Computed values

At the PBE0-D3(BJ) level, the gas-phase reaction AsCl2(SH) → AsCl2 + SH shows a reactant As-S distance to the leaving group of 2.230 Å, a total Wiberg-Mayer bond order to the dissociating ligand of 1.02, a k_rel (relaxed force constant) of the bond undergoing dissociation of 203 N/m, an atoms-in-molecules (AIM) charge on the leaving ligand in the reactant of -0.27 e and an unrelaxed electronic dissociation energy of 254 kJ/mol.